Simulation summary

ZrC (space group Fm-3m), Ru on C's site | r2SCAN | Ru Bader charge: -1.35 e | local magnetic moment on Ru: 0.0 Bohr magnetons | V$_{rel}$: 14.5 Å³ | nearest Ru–Zr separation: 2.37 angstrom | nearest Ru–C separation: 2.83 angstrom
bare TiN(100) slab, reaction RuCp2 → C10H9Ru* + H* (by C-H scission, with the H going to the surface's N; RuCp2 = bis(cyclopentadienyl)ruthenium) at a full inhibitor layer of ethanol (bound by EtOH → C2H5O* + ½ H2; 6.7 per nm²), less one molecule per cell,, 1.78 nm² supercell, gas pressure 10 Pa | transition-state theory on r2SCAN+rVV10 (remark: not checked against measurements; a lower path may exist; its electronic state is in doubt; the product can fall back, so it assumes a further step that takes 1 s; with estimated vibrations) | log10 of net reaction events per site per second at 150 °C, disregarding competing reactions: -29.3 | log10 of net reaction events per site per second at 250 °C, disregarding competing reactions: -26.0 | log10 of net reaction events per site per second at 350 °C, disregarding competing reactions: -23.8
the aqueous cleavage of the Si-F bond of Si(OSiH3)3-F (a cluster model of fluorinated SiO2) by water, 3 further explicit waters, in pure water, associative path | DLPNO-CCSD(T)/CBS//B3LYP-D4 plus ωB97M-V/SMD solvation (remark: this method missed its lab check) | Gibbs free energy of the reactant complex relative to the separated reactants at 25 °C: 27.8 kJ mol⁻¹ | ΔG‡(TS1) vs. separated reactants (Si–O formation, 25 °C): 54.8 kJ mol⁻¹ | ΔG(INT1, adduct) at 25 °C relative to separated reactants: 50.1 kJ mol⁻¹ | Gibbs energy ΔG at 25 °C of transition state 2 (3 hydrogen transfers) referenced to infinitely separated reactants: 74.9 kJ mol⁻¹ | G$_{rel}$ of intermediate 2 (adduct, 25 °C, reference: reactants at infinite separation): 62.0 kJ mol⁻¹ | G(INT3, adduct) − G(separated reactants) at 25 °C: 74.9 kJ mol⁻¹
Mo native oxide, modeled as a-MoO$_{3}$ with 4.1 OH/nm², reaction O-H* + Mo(NMe2)4 → O-Mo(NMe2)3* + HNMe2 (Mo(NMe2)4 = tetrakis(dimethylamido)molybdenum), 1.46 nm² supercell, gas pressure 10 Pa | transition-state theory on rev-vdW-DF2//r2SCAN+rVV10 (remark: this method missed its lab check on sticking probabilities; a higher saddle may lie on the way; a structure isn't fully relaxed; an unconfirmed saddle; its electronic state is in doubt; one patch of a glass that a learned potential made) | log10 of net reaction events per site per second at 150 °C, disregarding competing reactions: 2.9 | log10 of net reaction events per site per second at 250 °C, disregarding competing reactions: 4.0 | log10 of net reaction events per site per second at 350 °C, disregarding competing reactions: 4.1 | log10 of net reaction events per site per second at 450 °C, disregarding competing reactions: 4.1
alpha-Al$_{2}$O$_{3}$ (space group R$\bar{3}$c, No. 167), substitutional Cl on the O site, charge state +1 | r2SCAN | mean QTAIM charge q(O) of 2 atoms 4.0 Å from the centre of the defect: -1.67 e
gas-phase reaction WBr4 + NH3 → WBr3(NH2) + HBr | transition-state theory on ωB97M-V//PBE0-D3(BJ) (remark: not checked against measurements; the barrier from the reactants' complex may be much higher) | log10(k′/s⁻¹), with k′ the pseudo-first-order rate constant at 100 Pa co-reactant and 200 °C: -2.8 | log10(k′/s⁻¹), with k′ the pseudo-first-order rate constant at 100 Pa co-reactant and 300 °C: -1.7 | log10(k′/s⁻¹), with k′ the pseudo-first-order rate constant at 100 Pa co-reactant and 400 °C: -0.8
Hacac(ads) on Ir(111), Hacac: acetylacetone (enol) | r2SCAN+rVV10//rev-vdW-DF2 (remark: the same calculation in rev-vdW-DF2 missed its lab check on binding energies) | harmonic free energy of adsorption at 10 Pa and 200 °C: -0.49 eV | harmonic free energy of adsorption at 10 Pa and 300 °C: -0.18 eV | harmonic free energy of adsorption at 10 Pa and 400 °C: 0.12 eV
gas-phase reaction Zr(NEt2)4 → Zr(NEt2)3 + NEt2 | ωB97M(2)//PBE0-D3(BJ) (remark: not checked against measurements) | bond dissociation enthalpy at 298 K: 371.9 kJ mol⁻¹
gas-phase dissociation MoCl2(NMe2) → MoCl2 + NMe2 | ωB97M-V//ωB97X-D3(BJ) (remark: not checked against measurements) | bond dissociation energy at 0 K: 3.32 eV
Gd-doped polar orthorhombic HfO$_{2}$ (Pca2₁) with Gd on 6.25% of cation sites and charge-compensating vacancies on 1.56% of O sites, (111) film, +2% biaxial strain, one Hf$_{30}$Gd$_{2}$O$_{63}$ SQS | r2SCAN+rVV10 (remark: not checked against measurements) | a-axis lattice parameter: 5.293 angstrom | unit-cell edge b: 5.081 angstrom | c-axis length: 5.110 angstrom
M-phase (P21/c) HfO$_{2}$ (100) film with 6 layers of metal ions and vacuum on both sides, pristine surfaces, ε$_{biaxial}$ = +3% | HSE06 on r2SCAN+rVV10 geometries (remark: this method missed its lab check; the k-mesh can miss a band edge) | average bulk-referenced IP of the two surfaces: 8.67 eV
bilayer of H-WSTe (S-W-Te from the bottom) on WSe2 midway between AbA BaB and AbA CbC stacking, stacking sequence read from the bottom up, capital letters denote anions, lattice-matched by strain | rev-vdW-DF2 (remark: not checked against measurements) | electrostatic potential offset between vacuum plateaus (top minus bottom): 1335.6 mV
gas-phase ion-pair formation e⁻ + ZnMe(OPh) → ZnMe⁺ + OPh⁻ + e⁻ | r2SCAN-D4//ωB97X-D3(BJ) (remark: not checked against measurements) | thermochemical threshold at 0 K: 8.32 eV
the gas-phase dissociative electron attachment e⁻ + InMe2Br → InMe2⁻ + Br | r2SCAN-D4//ωB97X-D3(BJ) (remark: not checked against measurements) | thermochemical threshold at 0 K: 2.63 eV
a-Ta$_{2}$O$_{5}$ (4.7 OH/nm²) after the reaction O-H* + Ru(EtCp)2 → O-Ru(EtCp)* + EtCpH, reaction Ru(EtCp)* + H2 → RuH* + EtCpH, 1.27 nm² periodic slab model | optB88-vdW//r2SCAN+rVV10 (remark: not checked against measurements; a lower path may exist; one patch of a glass that a learned potential made; the saddle covers only part of the step; the slab has a lower form) | E$_{TS}$ relative to the separated reactants: 0.88 eV
amorphous In-Ga-Zn oxide (In:Ga:Zn = 4:2:3), O atom (bonded to 1 In, 1 Ga and 2 Zn at 1.97 to 2.23 Å), defect-free, quenched sample 5 | r2SCAN (remark: such values missed their lab check; a learned potential made the glass; the sign means little, as η is near 1) | C_Q(¹⁷O): 1.31 MHz | quadrupolar asymmetry: 0.91